Compound; Symmetry; System; Theory; Result
GaAsSe2Te; -; atomically thin sheet, on the lattice of ScAsSe2Te; GGA-PBEsol; "nearest-neighbor distance averaged over all atoms 2.679 Å; separation of the outermost nuclei along the surface normal 6.170 Å; mean Ga-site bond distance (CN = 6) 2.672 Å"
SnGeSi4P8; Pm; on the lattice of SnGeSi4As8; GGA-PBE; "nearest-neighbor distance averaged over all atoms 2.355 Å; average distance from the P site to its first coordination shell 2.429 Å"
LaOBiS2; -; sheet, +2% biaxial strain in its plane; GGA-PBE; "nearest-neighbor distance averaged over all atoms 2.540 Å; separation of the outermost nuclei along the surface normal 10.86 Å; d_min(S–first shell) 2.489 Å; first-shell S bond distance (max.) 2.927 Å"
Ru4GeSi3; R3; -4.5% biaxial strain in the (0001) plane, other dimensions held; r²SCAN; "nearest-neighbor distance averaged over all atoms 2.351 Å; d_min(Ge–first shell) 2.440 Å; first-shell Ge bond distance (max.) 2.882 Å"